| Formula | System | Method | Remark | Result |
|---|---|---|---|---|
| fluorinated monoclinic HfO2(001) surface with 7.6 bridging F atoms per nm² | surface Hf atom (bonded to 5 O and 2 F, and to F of the adsorbate; 1.5 Å below the adsorbate-free surface's top heavy atom) beside intact adsorbed MoF6, coverage 0.95 per nm² | r2SCAN ΔSCF on r2SCAN+rVV10 geometries | its lab check passed, but had no case like this; one of several forms of this termination; the surface is metastable, as it has a lower form; partly dissociated, with a bond stretched by over 18%; at best metastable, as a reacted form is lower; less sure for a transition metal in a compound | core-level Hf 4f7/2 binding-energy shift (relative to the substrate's own line) 0.69 eV; initial-state part of the Hf 4f7/2 shift (relative to the substrate's own line) 0.50 eV; final-state (screening) part of the Hf 4f7/2 shift (relative to the substrate's own line) 0.19 eV |
| layered hexagonal AlN alloyed with Nd (4.17% of the cation sublattice), flat layers imposed | stress-free, one quasi-random Al46Nd2N48 cell | LDA | not checked against measurements | lattice constant a 3.310 Å; lattice constant c 4.187 Å |
| single Ag atom adsorbed at a close-packed step of V(110) | - | PBEsol | the same calculation in r2SCAN+rVV10 missed its lab check on barriers | hopping barrier on the upper terrace 0.208 eV; hopping barrier along the step's foot 0.200 eV; barrier for descending the step by a hop, from its upper edge 0.648 eV; Ehrlich-Schwoebel barrier by a hop (descent saddle less terrace saddle) 0.596 eV; barrier for descending the step by exchange, from its upper edge 0.615 eV; Ehrlich-Schwoebel barrier by exchange (descent saddle less terrace saddle) 0.564 eV |
| wurtzite zinc monoxide | nearest-neighbor N_O–Si_Zn pair, charge +1, Cs symmetry, local vibrational mode: the 4th highest of 10 | r2SCAN | its lab check passed, but had no case like this | isotope shift of the harmonic wavenumber (³⁰Si in place of ²⁸Si at the defect's Si) -2.5 cm-1; isotope shift of the harmonic wavenumber (¹⁵N in place of ¹⁴N at the defect's N) -2.0 cm-1 |
| inward diffusion of H at the Si-terminated C49-TiSi2(021) surface | axes a < c < b, the most weakly bound atom of an adsorbed layer of 9.8 H atoms/nm² (8 per cell), with the others left on the surface, from its most stable site up to 2.37 Å deep to that 2.37 to 4.73 Å deep | BEEF-vdW on rescaled rev-vdW-DF2 geometries | not checked against measurements; the real surface would probably be partly covered by its own adatoms; metastable, as a structure with another adatom moved lies lower; a lower minimum on the outer side makes the barrier from there higher; the saddle leads to a state with another adatom moved; not the effective barrier, as the route passes a lower minimum that would trap the atom | energy of the saddle point relative to the starting site (without zero-point energy) 0.15 eV |
| amorphous oxide with a metal composition of In:Ga:Zn = 1:2:1 | Ga atom (bonded to 5 O; 3.97 Å from the defect) at interstitial H (charge -1; as H on metal; nearest metals Zn at 1.6 Å, Zn at 1.8 Å, Zn at 2.9 Å, In at 3.3 Å and Ga at 3.5 Å) | r2SCAN | such values missed their lab check; a learned potential made the glass; usually not the lowest form at this charge; includes a lasting rearrangement of the glass | quadrupole coupling C_Q of ⁷¹Ga -20.1 MHz; field-gradient asymmetry η 0.74 |
| the gas-phase dissociative ionization e⁻ + TiCl4(AsH3) → TiCl3(AsH3)⁺ + Cl + 2 e⁻ | - | CCSD(T)//ωB97X-D3(BJ) | not checked against measurements; some of this molecule's thresholds have a large triples correction | thermochemical threshold energy at 0 K 10.77 eV |
| amorphous oxide with a metal composition of In:Ga:Zn = 1:1:2 | Zn atom (bonded to 4 O; 2.59 Å from the defect) at interstitial H (charge +1; as a hydroxyl; nearest metals Zn at 2.4 Å, Zn at 2.6 Å, Zn at 2.8 Å, Ga at 2.9 Å and In at 3.0 Å) | r2SCAN | not checked against measurements; a learned potential made the glass; includes a lasting rearrangement of the glass; without the cell's charged background, about 0.2 eV higher per unit of positive charge; with the core hole its sign may differ | initial-state Zn 1s binding-energy shift (relative to its element's mean in the defect-free film) 0.07 eV; initial-state Zn 1s binding-energy shift (relative to the same atom without the defect) 0.42 eV |
| H-precovered 4H-SiC(0001) surface with bilayer steps, bare only where the reaction needs open sites | reaction H(g) + SiH2Cl* → SiH2* + HCl(g) (abstraction by a radical) at a surface C atom at a step's edge, a neighbouring C bears H, 2.62 nm² cell | transition-state theory on ωB97M-V//r2SCAN+rVV10 with a CCSD(T) cluster correction | r2SCAN+rVV10 missed its lab check on barriers | log10 of the rate of crossing the barrier in s⁻¹ (from the gas at 1 Torr, per free site, 1100 °C) 2.9; log10 of the rate of crossing the barrier in s⁻¹ (from the gas at 1 Torr, per free site, 1350 °C) 3.4; log10 of the rate of crossing the barrier in s⁻¹ (from the gas at 1 Torr, per free site, 1600 °C) 3.7 |
| β-Si3N4(0001) with a mixed termination of 6.0 OH nm⁻² and 6.0 NH nm⁻² | etch step (*N)2(*NH)Si(OH) + HF(g) + NH3(g) → (*N)2SiF(OH)···*NH2 + NH3(g) (HF adding across the Si-N back bond (to *NH), with NH3 as the proton's relay), 1.50 nm² cell | rev-vdW-DF2//r2SCAN+rVV10 | not checked against measurements; the surface is metastable, as it has a lower form | reaction energy (from the separated reactants to the separated products) 0.40 eV; reaction energy (from the separated reactants to the adsorbed products, before desorption) -0.28 eV; desorption energy of the gaseous product 0.68 eV |
| an O vacancy near the interface of orthorhombic Hf0.5Zr0.5O2(100) on amorphous SiO2 | 1.8 Å into the orthorhombic Hf0.5Zr0.5O2 from interface 1 | HSE06 | one site in one model; a metastable level; this method missed its lab check | transition level above valence band of orthorhombic Hf0.5Zr0.5O2 (+1/0) 3.99 eV; transition level above valence band of orthorhombic Hf0.5Zr0.5O2 (0/-1) 5.26 eV; transition level above valence band of orthorhombic Hf0.5Zr0.5O2 (-1/-2) 5.03 eV |
| corundum (aluminum(III) oxide) | nearest-neighbor C_O–Zr_Al pair, charge 0, spin 1/2, about C1 symmetry, nucleus: Al with 6 O at 1.85 to 1.98 Å, 4.56 Å from the atom with the most spin | HSE06 | the isotropic part lacks core polarization | principal ²⁷Al hyperfine value (smallest in size) 5.92 MHz; principal ²⁷Al hyperfine value (middle in size) 5.95 MHz; principal ²⁷Al hyperfine value (largest in size) 8.42 MHz |